DFT results

Crystal, Symmetry, Case, Functional, Mean transverse strain [%]
rhombohedral HfSiC2, R3m, +1% uniaxial strain along [1-100], GGA-PBE, -0.216
rhombohedral ordered Sc0.6Al0.4N, R-3m, -1% uniaxial strain along [0001], GGA-PBEsol, 0.169
tetragonal Cu2CdTiTe4, I-42m, -0.5% uniaxial strain along [110], GGA-PBE, 0.175
Y3Al2, P42/mnm, +1.2% uniaxial strain along [001], GGA-PBE, -0.329